At the r²SCAN with HSE06's shift level, amorphous As7S71Se22 (remark: a learned potential made the glass) shows an index of refraction (n) for 1550 nm light of 2.242.

According to HSE06 hybrid DFT, Ge$_{0.16}$Te$_{0.403}$Se$_{0.437}$ glass (remark: a learned potential made the glass) has a calculated electronic gap not counting tail states of 1.69 eV.

According to r2SCAN meta-GGA, Zn$_{0.44}$Si$_{0.3}$W$_{0.2}$In$_{0.06}$O$_{1.73}$ glass (remark: a learned potential made the glass) has an ε(0) of 9.65.

At the HSE06 hybrid DFT level, Ge$_{0.18}$Si$_{0.15}$S$_{0.67}$ glass (remark: a learned potential made the glass) shows a calculated electronic gap not counting tail states of 3.29 eV.

At the r²SCAN with HSE06's shift level, Si$_{0.18}$Sb$_{0.26}$Te$_{0.42}$Se$_{0.14}$ glass (remark: a learned potential made the glass; this method failed a lab check: Tauc gap, between like materials) shows a calculated optical band gap E$_g$ from the Tauc plot of 1.04 eV.

According to r²SCAN with HSE06's shift, As$_{0.2}$Sb$_{0.08}$Te$_{0.42}$Se$_{0.3}$ glass (remark: a learned potential made the glass; this method failed a lab check: Tauc gap, between like materials) has a calculated optical band gap E$_g$ from the Tauc plot of 0.682 eV.

At the r²SCAN+rVV10 level, Ga$_{0.26}$Zn$_{0.26}$Al$_{0.24}$Sn$_{0.24}$O$_{1.49}$ glass (remark: a learned potential made the glass) shows a mass per unit volume of 5.336 g cm⁻³, a Young's modulus of 126 GPa, a mean number of nearest neighbours around a cation of 4.86, a bond length (mean) of 1.949 Å and an E$_{form}$ of -2.14 eV per atom.

At the r2SCAN meta-GGA level, HfScO$_x$N$_y$ glass (Hf:Sc = 63:37, O:N = 50:50) (remark: a learned potential made the glass) shows an ε(0) of 25.3.